First-principles data

[DFT-PBE] LiYHf₂O₆ (P4/mmm): formation energy per atom = -3.12 eV atom⁻¹
[DFT-PBEsol] ordered IrSi₀.₂₅Ge₀.₇₅ (R3): mean atomic volume = 14.1 Å3/atom
[MACE-MPA-0 (machine-learned potential)] Al2NP (P3m1) (remark: without LO-TO splitting): highest phonon wavenumber at q = 0 (without LO–TO splitting) = 642 cm-1
[PET-OMAD-S (machine-learned potential)] Sc5AlN6 (R32): formation energy per atom = -1.83 eV atom⁻¹
[DFT-PBE] PbTiO₄ (Cmmm): computed lowest direct band-gap energy E_dir = 0.800 eV
[DFT-PBE] beta-NaFeO2-type ZnGeN₂, -2.4% (001) biaxial strain (remark: doubtful): strain-induced change in total energy = 16.68 meV/atom
[DFT-PBE] half-Heusler TiNiSi, ε_[111] = -0.8%, uniaxial (remark: without LO-TO splitting): highest phonon wavenumber at q = 0 (without LO–TO splitting) = 334 cm-1
[DFT-PBEsol] SrGa₂O₄ (Cc): formation energy per atom = -2.28 eV atom⁻¹
[rSCAN] YAlN2 (C2): electron effective mass m* = 0.67 m₀
[DFT (LDA)] MgHg2N2 (P-3m1): DOS within ~0.2 eV of E_F = 0.465 states/eV per atom
[SevenNet-l3i5 (machine-learned potential)] AlScN2 (P4/mmm): formation energy per atom = -1.43 eV atom⁻¹
[DFT (LDA)] Hf₂ZrS₅Se (P3m1), +0.75% (0001) biaxial strain: computed band gap = 0.52 eV
[MACE-MPA-0 (machine-learned potential)] VCo₂Si₆ (P3̄m1): bulk modulus = 134 GPa
[PET-OMat-S (machine-learned potential)] Ta2As3P (Cm), +2% uniaxial strain along [001], other dimensions held: wavenumber of the lowest-lying optical phonon at the Brillouin zone centre (negative if imaginary) = 116.9 cm-1
[DFT-PBEsol] Ga₂GeSiO₇ (Cm) (remark: doubtful): hole conductivity effective mass (directional harmonic mean) = 2.063 m₀
[SevenNet-l3i5 (machine-learned potential)] Sn2AlBiO6 (Fm-3m) (remark: without LO-TO splitting): highest phonon wavenumber at q = 0 (without LO–TO splitting) = 680 cm-1